Simulation summary

PBEsol run on TiRh2Al5 [P2/m, #10] finished: lowest optical phonon frequency at Γ (imaginary shown as negative) = 53.62 cm^-1